{"compound": "Ti2SnO6", "space_group": "Fddd", "system": "O vacancy", "method": "r2SCAN, against HSE06's band edges", "oxygen-vacancy donor ionization energy (EC − ED) [eV]": 1.35, "deepest defect transition level, from the nearer of the VBM and CBM [eV]": 1.35}
{"compound": "triclinic Mn5Ti(PO4)6", "space_group": "P1, no. 1", "method": "r2SCAN+U", "K0 [GPa]": 131}
{"compound": "orthorhombic perovskite YScO3", "system": "(121) surface plane", "method": "r²SCAN", "ionization energy [eV]": 6.41}
{"compound": "BiBO3", "space_group": "P21/c", "method": "r²SCAN", "self-trapping energy EST for electrons [eV]": 0.66, "separation between the self-trapped electron level and the bottom of the conduction band [eV]": 2.48, "energy level below the CBM of an electron self-trapped on Bi [eV]": 2.48}